| crystal | system | method | remark | harmonic band position after H → D exchange [1/cm] |
|---|---|---|---|---|
| (0001)-oriented β-Si<sub>3</sub>N<sub>4</sub> with 6.0 NH<sub>2</sub> and 6.0 NH surface species per nm² | band of the rock of NH2 bonded to Si (the 2nd highest in wavenumber of 3 such; one mode per cell) at the reacting site after the step N-H* + Hf(NMe2)4 → N-Hf(NMe2)3* + HNMe2, 1.5 nm² per periodic cell | r2SCAN+rVV10 | such values missed their lab check in r2SCAN+rVV10; the product may have lower forms | 735 |